Calculated properties

mBEEF gives trigonal AuY<sub>3</sub>Zn<sub>2</sub> in #164 a DOS within ~0.2 eV of E<sub>F</sub> of 0.648 states/eV per atom.

v2-sregTM predicts that the (001) face of orthorhombic Al<sub>2</sub>As<sub>2</sub>GaP in #71 (17.0 Å film) has a DOS within ~0.2 eV of E<sub>F</sub> of 0.353 states/eV per atom.

HSE06 gives the (100) face of tetragonal IrNiTaZn in #119 (5.8 Å film) a DOS within ~0.2 eV of E<sub>F</sub> of 0.519 states/eV per atom.

HSE06 gives the (100) face of tetragonal CuGeSiTi in #129 (7.2 Å film) (remark: doubtful) a DOS within ~0.2 eV of E<sub>F</sub> of 0.367 states/eV per atom.